First-principles data

formula  space group  case  theory  remark  result
polar orthorhombic (Pca21) Hf0.5Zr0.5O2 with Sc on 6.25% of the cation sites and H on 3.12% of the anion sites  -  stress-free, one quasi-random Hf15Zr15Sc2O62H2 cell, uniform polarization reversal through the tetragonal structure  HSE06 on r2SCAN+rVV10 geometries  -  calculated band gap (at the transition state) 5.64 eV
near-interface Ge dangling-bond defect backed by one Ge and two Si at SiO$_{2}$ on relaxed Si$_{0.5}$Ge$_{0.5}$(001)  -  0.5 Å into the Si0.5Ge0.5 from interface 2, total charge 0, reaction: Ge-H + HCl → Ge-Cl + H2  RPBE  one path at one site in one model; not checked against measurements  reverse barrier 1.07 eV
planar-constrained hexagonal h-GaN with 25% of the cations replaced by Be and 25% by Zr  -  0 GPa, Ga$_{24}$Be$_{12}$Zr$_{12}$N$_{48}$ quasirandom supercell, single configuration  DFT-PBEsol  not checked against measurements  E − E$_{wz}$ 204.0 meV per formula unit
amorphous indium-zinc oxide (1:1 In:Zn)  -  O atom (bonded to 2 In and 2 Zn; to 1 In and 2 Zn without the defect; 3.86 Å from the defect) at an O vacancy holding two H (charge +2; as one H on metal and a hydroxyl; the missing O was bonded to 3 In; nearest metals In at 1.9 Å, In at 2.3 Å, In at 2.7 Å, Zn at 3.3 Å and Zn at 3.4 Å)  HSE06 on r2SCAN geometries  such values missed their lab check; a learned potential made the glass; includes a lasting rearrangement of the glass; the sign means little, as η is near 1  ¹⁷O QCC (C_Q) 2.51 MHz
pristine rhodium (111) substrate  -  O atom (in Cl2OW; bonded to W, and to Rh of the surface) of reacted WOCl4 (split into Cl2OW (on Rh) and 2 × Cl (on Rh)), 1.01 nm⁻² coverage  RPBE ΔSCF on r2SCAN+rVV10 geometries  not checked against measurements; other products may be lower  O 1s binding energy shift relative to O bonded to W in gas-phase WOCl$_{4}$ (work function of the adsorbate-free surface added) -3.37 eV
gas-phase ligand exchange Cu(dmap)2 + AlCl3 → Cu(dmap)Cl + Al(dmap)Cl2  -  dmap: 1-dimethylamino-2-propoxide  ωB97X-D3(BJ)  -  r_Cu–Cl (new bond in product 1) 2.14 angstrom; Cu–Cl Mayer bond order in the first product (new bond) 0.95; Hirshfeld atomic charge of copper in product 1 0.57 e; length of the newly formed Al–O bond in the second product 1.73 angstrom; Mayer bond order (MBO) of the newly formed Al–O bond in the second product 1.65; Hirshfeld atomic charge of Al in the second reaction product 0.44 e
Al(CH3CH(CH2)CH3)3 adsorbed on Al/Sc-terminated Al3Sc(111) precovered with 10.3 Sc per nm²  -  supercell area of 2.03 nm²  rev-vdW-DF2  the surface itself rearranges  net QTAIM charge on the adsorbate -1.94 e; adsorbate-induced work function change -0.59 eV; largest harmonic frequency of the adsorbed species 3015 cm^-1
antipolar orthorhombic (Pbca) ZrO2 with N on 3.12% of the anion sites and H on 3.12% of the anion sites  -  unstrained Zr$_{32}$O$_{60}$N$_{2}$H$_{2}$ supercell  HSE06 on r2SCAN+rVV10 geometries  not checked against measurements  calculated band gap (counting any defect levels) 4.68 eV
corundum (alumina)  -  (Zr$_\text{Al}$ + Y$_\text{Al}$) complex, charge 0, spin 1/2, about C3 symmetry, nucleus: Al with 6 O at 1.84 to 2.01 Å, 3.52 Å from the atom with the most spin, mean of 3 alike  DFT-HSE06  the isotropic part lacks core polarization  isotropic component of the aluminum-27 hyperfine interaction 3.63 MHz; axial part b of the aluminum-27 hyperfine interaction (A∥ = A$_{iso}$ + 2b) 0.56 MHz
initially clean Ge(100)-p(2×2) with buckled dimers after adsorption of 6.3 S atoms per nm²  -  1.28 nm² supercell  r2SCAN+rVV10  a rebuilt layer, which a real surface needn't reach; from a provisional projection  initial-state average ICOHP of the back bonds to Ge left unbroken, for surface Ge that gains 2 added S neighbours -5.05 eV; final-state average ICOHP of the unbroken back bonds to Ge of surface Ge atoms having 2 added S neighbors -4.99 eV
Si (silicon)  Fd$\bar{3}$m, #227  substitutional Ir on the Si site at the 90° Shockley partial dislocation, Burgers vector 1/6⟨112⟩, line along ⟨110⟩, glide plane (111), core structure: glide set, with the double-period reconstruction, one defect per 15.4 Å of line  DFT-r2SCAN  -  nearest-neighbour distance of Ir in the bulk, charge state +1 2.32 angstrom; Lowdin charge of Ir, bulk defect in charge state +1 0.17 e
m-hafnium oxide  -  point defect Cd$_\text{Hf}$, charge -1, spin 1/2, about C1 symmetry, nucleus: O with 3 Hf at 2.07 to 2.15 Å, 2.39 Å from the atom with the most spin  DD-PBE0 on HSE06 geometries  this charge is never the stable one  a$_{iso}$(¹⁷O) -30.5 MHz; anisotropic ¹⁷O hyperfine coupling constant b (A∥ = a + 2b) -31.7 MHz; ¹⁷O NQCC -2.61 MHz; net unpaired spin inside the atomic Voronoi polyhedron 0.189 electrons
short-circuited Rh/PbZr$_{0.5}$Ti$_{0.5}$O$_{3}$/Rh heterostructure (tetragonal P4mm film, all layers (001)-oriented)  -  17 cation planes thick, ending in (Zr,Ti)O2, ordered alloy, fcc Rh strained to fit the film, abrupt single-domain model, at the interface that the polarization points away from  r2SCAN+rVV10  not checked against measurements; the electrode is strained by up to 6.0%  film–electrode spacing, measured from the outermost cations to the first electrode plane 2.41 angstrom; buckling Δz of the first electrode plane 0.43 angstrom; Bader charge per unit area of the electrode half nearer the interface 1.74 e/nm²; Bader atomic charge averaged over the film's outermost O atoms -1.16 e; z(outermost O) − z(outermost cations) in the film (z pointing outward) 0.31 angstrom
amorphous form of AlOF  -  ligand transfer F* + B(CH3)3 → CH3* + BF(CH3)2, which hands CH3 to a top Al atom (originally bonded to 4 F and 2 O), 1.39 nm² supercell  rev-vdW-DF2//r2SCAN+rVV10  r2SCAN+rVV10 missed its lab check on barriers; one site of one small amorphous model; the starting site has a lower form  barrier height measured from the adsorbed state 1.45 eV; transition-state energy relative to the separated reactants 1.15 eV; reverse barrier from the adsorbed products 0.15 eV
non-crystalline In–Ga–Zn oxide with [In]:[Ga]:[Zn] = 5:1:6  -  Zn atom (bonded to 4 O; 3.05 Å from the defect) at an O vacancy holding one H (charge +1; as H on metal; the missing O was bonded to 2 In and 2 Zn; nearest metals Zn at 1.7 Å, In at 2.0 Å, In at 2.6 Å, Zn at 2.8 Å and Zn at 3.0 Å)  DFT-r2SCAN  such values missed their lab check; a learned potential made the glass  nuclear quadrupole coupling constant C_Q of ⁶⁷Zn 13.4 MHz; η$_{Q}$ 0.20
amorphous Ga-Zn oxide (Ga:Zn = 1:5)  -  O atom (bonded to 4 Zn at 1.93 to 2.08 Å), defect-free, quenched sample 4  DFT-r2SCAN  such values missed their lab check; a learned potential made the glass  ¹⁷O QCC (C_Q) 3.88 MHz; η$_{Q}$ 0.83
slab model of the monoclinic ZrO$_{2}$ ($\bar{1}$11) surface (P21/c, free-standing, 6 cation layers)  -  bare, defects per 44 Å²: 2 Y on Zr and 1 V_O, dopant position: cation layer 2 (surface = 1)  r2SCAN+rVV10  not checked against measurements; includes a move of the O vacancy to the surface  closest Y-to-O-vacancy distance 4.58 angstrom; mean Δ(bond vector) far from dopants 0.09 angstrom
Cu (copper)  Fm$\bar{3}$m, #225  antimony as a solute on the (111) face, Sb adsorbed against a close-packed step (type B, triangular microfacet), adatom spacing 7.6 Å along the step, unreconstructed vicinal (332) with 11.7 Å terraces  DFT-PBEsol  converged only to about 0.04 eV  ΔΦ relative to the clean surface 0.04 eV
non-crystalline In–Ga–Zn oxide with [In]:[Ga]:[Zn] = 2:3:1  -  In atom (bonded to 6 O; to 5 O without the defect; 3.65 Å from the defect) at an O vacancy holding two H (charge 0; as two H on metals; the missing O was bonded to 1 In and 2 Ga; nearest metals Ga at 1.8 Å, In at 2.2 Å, Ga at 2.4 Å, Ga at 3.4 Å and Ga at 3.8 Å)  LAK on r2SCAN geometries  such values missed their lab check, which had only other elements; a learned potential made the glass  ¹¹⁵In NMR quadrupolar coupling parameter C_Q -322 MHz
NH$_{2}$/NH-terminated β-Si$_{3}$N$_{4}$(0001) with 6.0 NH$_{2}$ nm⁻² and 6.0 NH nm⁻²  -  intact adsorbed Si(nPr)(OMe)3, 0.67 nm⁻² coverage  r2SCAN on r2SCAN+rVV10 geometries  -  change in the vacuum energy level from the adsorbate-free to the adsorbate-covered surface -0.30 eV
non-crystalline In–Ga–Zn oxide with [In]:[Ga]:[Zn] = 1:1:2  -  O atom (bonded to 1 In, 2 Ga and 1 Zn; to 2 Ga and 1 Zn without the defect; 2.90 Å from the defect) at interstitial H (charge +1; as a hydroxyl; nearest metals Zn at 2.4 Å, Zn at 2.4 Å, Zn at 2.5 Å, In at 2.7 Å and Zn at 2.8 Å)  DFT-r2SCAN  not checked against measurements; a learned potential made the glass; includes a lasting rearrangement of the glass; without the cell's charged background, about 0.2 eV higher per unit of positive charge; with the core hole its sign may differ  O 1s BE shift (initial state only) vs. mean O BE of the defect-free film 0.16 eV; change in the atom's initial-state O 1s binding energy on introducing the defect 0.22 eV
pristine palladium (111) substrate  -  F atom (bonded to C; one of 6 alike) of intact adsorbed hexafluoroacetylacetone (enol), 0.95 nm⁻² coverage  r2SCAN on r2SCAN+rVV10 geometries  -  atoms-in-molecules (AIM) charge on F in the ground state -0.67 e; Bader atomic charge q(F) in the core-hole final state, hole charge counted 0.04 e; ΔN$_{Bader}$ of the adsorbate (core-hole state minus ground state, overestimates charge transfer) 0.49; peak-to-peak variation of the initial-state fluorine 1s shift among like atoms 0.52 eV
interstitial O in amorphous In-Ga-Zn oxide (In:Ga:Zn = 2:1:2)  -  at a site where it rests at charge 0 as a peroxide ion, with O bonded to Zn at 2.10 Å, In at 2.20 Å, In at 2.23 Å, and O bonded to In at 2.30 Å, In at 2.41 Å, In at 2.44 Å  HSE06 (relaxed in HSE06)  a learned potential made the glass; not checked against measurements, and a related check on crystals missed; one site in one model  charge-state transition level (-/0) under the CBM 0.58 eV; charge-state transition level (2-/-) under the CBM 1.31 eV; charge-state transition level (2-/0) referenced to the VBM 1.51 eV; charge-state transition level (-/0) referenced to the VBM 1.87 eV; charge-state transition level (2-/-) referenced to the VBM 1.14 eV
the reaction Si3H8* → SiH3SiHSiH3* + H* on Si-terminated tetragonal WSi2(112) precovered with 9.6 CO per nm²  -  1.24 nm² cell  harmonic transition-state theory on r2SCAN+rVV10//rev-vdW-DF2  the same calculation in rev-vdW-DF2 missed its lab check on clean surfaces' barriers; the layer has a lower arrangement that the search missed; the surface itself rearranges; counts from the reactant's rearranged layer; the top may be too high, as its layer is in a higher form than the reactant's; the search may have missed a lower arrangement of the layer; may include a further rebuilding of the surface; the layer is metastable  log10 of the unblocked reaction probability per gas-surface encounter at 300 °C (no blocking by the layer) -23.5
complexation of aqueous [Ti(OH)$_{4}$(H$_{2}$O)$_{2}$] by NH$_{3}$ to form [Ti(NH$_{3}$)(OH)$_{4}$(H$_{2}$O)] with loss of H$_{2}$O  -  -  ωB97M-V/C-PCM//B3LYP-D4 with no outer waters  not checked against measurements, and ωB97M-V/SMD's mean absolute error on binding constants is 9.3 log units  logarithm of the equilibrium constant (log_10 K) at 25 °C 2.0
Mo diffusion along the coincidence interface of Rh(111) with O-terminated α-quartz SiO2(0001)  -  matched at 13:4 surface cells, rotated by 13.9°, SiO2 strained by -1.5% and -1.5%  DFT-r2SCAN  this method missed its lab check; an idealized interface  relative stability of substitutional Mo (energy above the lowest-energy Mo state there) 0.00 eV; energy of the Mo_Rh–v_Rh pair above the most favourable Mo configuration there 0.43 eV
*SiHN(C(CH$_{3}$)(NCH$_{3}$))(CH$_{3}$) → *SiN(C(CH$_{3}$)(NCH$_{3}$))(CH$_{3}$) + *H on CoSi$_{2}$(110) (Co/Si-term.)  -  -  optB88-vdW//rev-vdW-DF2  the same calculation in rev-vdW-DF2 missed its lab check  activation energy (E$_{a}$) relative to the adsorbed reactant state 0.85 eV
Pd on Ru's site in amorphous Ru80P20  -  mean over sites  DFT-r2SCAN  not checked against measurements; a learned potential made the glass  E$_{sub}$ with μ_Pd and μ_Ru set to the bulk elements 0.15 eV
4H-silicon carbide  -  (Ti$_\text{Si}$ + Be$_\text{Si}$) complex, 4H polytype, charge -1, spin 1/2, on the hexagonal site of Si and the quasi-cubic site of Si, about C1 symmetry, nucleus: C with 3 Si at 1.86 Å, with the most spin  DFT-HSE06  -  smallest-magnitude principal value of the ¹³C hyperfine tensor 20.4 MHz; ¹³C hyperfine tensor eigenvalue with the second-largest absolute value 20.4 MHz; principal ¹³C hyperfine coupling constant of largest magnitude 175 MHz; core-polarization correction to the ¹³C Fermi-contact hyperfine coupling -59.0 MHz
wurtzite BeO  P63mc  Ta on Be's site  DFT-r2SCAN  -  nearest-neighbor Ta-O distance (charge state -2) 1.99 angstrom; Ta off-site displacement, q = -2 0.61 angstrom; Ta off-site displacement, q = -3 0.48 angstrom
otherwise clean GaSb(110)  -  reaction Cl* + H* → HCl(g) (recombinative desorption) at two top atoms that face each other across a trough (Ga-Cl and Sb-H), 1.58 nm² cell  r2SCAN+rVV10  -  d(Cl–H) at the TS (bond formed) 1.58 angstrom; d(Sb–H) at the TS (bond cleaved) 2.02 angstrom; d(Ga–Cl) at the TS (bond cleaved) 2.50 angstrom; lower bound on ν‡ (imaginary mode, absolute value) 418 cm^-1
amorphous indium-zinc oxide (5:1 In:Zn)  -  In atom (bonded to 6 O; 3.55 Å from the defect) at interstitial H (charge -1; as H on metal; nearest metals In at 1.9 Å, In at 1.9 Å, In at 3.1 Å, In at 3.3 Å and Zn at 3.4 Å)  HSE06 on r2SCAN geometries  such values missed their lab check, which had only other elements; a learned potential made the glass; usually not the lowest form at this charge  ¹¹⁵In NMR quadrupolar coupling parameter C_Q -282 MHz